| formula | symmetry | method | remark | density of states within about 0.4 eV of the Fermi level [states/eV per atom] |
|---|---|---|---|---|
| GaFe3N4 | P-43m | rSCAN | doubtful: a missing or small moment may come from starting with too little spin, or none | 0.464 |